Computed values

TiTeS (space group P3m1), (0001) surface / r2SCAN+rVV10 / surface energy 0.18 J m-2
Rb4O (space group I4/mmm), (102) face / r2SCAN+rVV10 / surface energy 0.16 J m-2
In2HgTe4 (space group P-42c), (101) face / r2SCAN+rVV10 / surface energy 0.43 J m-2
TlTi2C (space group P63/mmc), (10-12) face / r²SCAN / surface energy 1.92 J m-2
Nb3TiHf2O9N3 (space group P21), (113) face / r²SCAN / surface energy 1.36 J m-2
Nb2LaBaO3N3 (space group P1), (011) face / r²SCAN / surface energy 1.31 J m-2
A15 Ti3Sb, (111) face / r²SCAN / surface energy 1.63 J m-2
Y2Ca3C10 (space group Immm), (150) face / r²SCAN / surface energy 0.58 J m-2